DFT results

In6PAs3Sb2 (P3m1) by DFT-PBEsol (remark: without LO-TO splitting) => highest optical phonon frequency at Γ 299 cm⁻¹
HfPdGa (P-6m2, hexagonal) by DFT-r2SCAN (remark: without LO-TO splitting) => highest optical phonon frequency at Γ 228 cm⁻¹